Simulation summary

When Ti substituting for La in LaAlB2O6 in R-3 (1 in 4) is calculated with HSE, the calculated gap between filled and empty levels is 3.286 eV, the net spin moment of the cell is 1 μB and the largest spin moment on one atom is 0.922 μB.
When iridium on the silver site in tetragonal InAgSe2 (1 out of 8) is calculated with r2SCAN+D3(BJ) (remark: doubtful: the moment doesn't fit the electron count, so bands are partly filled on this k-mesh), the calculated gap between filled and empty levels is 0.000 eV.
We ran HSE on aluminum on the mercury site (site 1 of 2) in tetragonal SnHg2GeAs4 in I-4 (1 out of 8) and found that its calculated gap between filled and empty levels is 0.000 eV.
When silicon on the carbon site in hexagonal ScYCS in P63mc (1 out of 8) is calculated with MS1, the calculated gap between filled and empty levels is 0.000 eV.
We ran HSE on Fe substituting for In (site 3 of 4) in In4NP2As in P1 (1 in 16) (remark: doubtful: the moment doesn't fit the electron count, so bands are partly filled on this k-mesh) and found that its calculated gap between filled and empty levels is 0.000 eV, its net spin moment of the cell is 4.754 μB and its largest spin moment on one atom is 3.851 μB.
When P substituting for S in Pb4SnSSe4 in R3m (1 in 4) is calculated with GGA-PBEsol, the calculated gap between filled and empty levels is 0.000 eV.
We ran mBEEF on a neutral nitrogen vacancy (site 2 of 2) in trigonal In3NP2 in P3m1 (36 atoms/cell) and found that its calculated gap between filled and empty levels is 0.000 eV.
When a neutral oxygen vacancy (4-fold site) in orthorhombic PtSrO3 in Cmcm (30 atoms/cell) is calculated with PBEsol+D3(BJ)-ATM, the calculated gap between filled and empty levels is 0.000 eV.
We ran HISS on monoclinic In4N3P in Pm and found that its calculated gap between filled and empty levels is 0.145 eV.
We ran DD-r2SCANH on neutral nitrogen in an interstitial position in cotunnite-type CaF2 (48 atoms/cell) and found that its calculated gap between filled and empty levels is 6.630 eV, its net spin moment of the cell is 1 μB and its largest spin moment on one atom is 0.525 μB.
When a neutral Ga vacancy (next to 1 N) in Ga3NP2 in Imm2 (30-atom cell) is calculated with r²SCAN, the calculated gap between filled and empty levels is 0.000 eV.
We ran GGA-PBEsol on Y2ScN3 in Immm and found that its calculated gap between filled and empty levels is 0.000 eV.
We ran HSE on barium on the cesium site in double perovskite CeNaCs2Cl6 (1 out of 8) and found that its calculated gap between filled and empty levels is 0.218 eV, its net spin moment of the cell is 5 μB and its largest spin moment on one atom is 1.070 μB.
We ran r²SCAN on barium on the magnesium site in monoclinic PbMgKCs in P21/m (1 out of 8) and found that its calculated gap between filled and empty levels is 0.000 eV.
We ran HSE on a neutral oxygen vacancy in cubic Ra2NaO6At in Fm-3m (30 atoms/cell) and found that its calculated gap between filled and empty levels is 1.223 eV.
When silicon on the phosphorus site in monoclinic Cd3PI3 in Pm (1 out of 4) is calculated with DD-PBE0, the calculated gap between filled and empty levels is 0.937 eV, the net spin moment of the cell is 1 μB and the largest spin moment on one atom is 0.253 μB.